Simulation summary

Calculations on YWN3 (space group Ama2) with r2SCAN meta-GGA yield a high-frequency edge of the phonon DOS of 1001 cm-1, a maximum ω_LO(Γ) of 1000 cm-1, an arithmetic mean of the phonon frequencies of 387 cm-1, a Debye temperature Θ_D based on the mean phonon frequency ⟨ω⟩ of 743 K, a widest gap in the phonon density of states of 82 cm-1 and a phonon zero-point energy E_ZP of 72.0 meV/atom.

Calculations on Co2 Ge1 Mn1 (space group Fm-3m) with r2SCAN meta-GGA yield a high-frequency edge of the phonon DOS of 310 cm-1, an arithmetic mean of the phonon frequencies of 218 cm-1, a Debye temperature Θ_D based on the mean phonon frequency ⟨ω⟩ of 419 K, a widest gap in the phonon density of states of 0 cm-1, a phonon zero-point energy E_ZP of 40.6 meV/atom and a c_V(298 K) of 0.369 kJ/(kg K).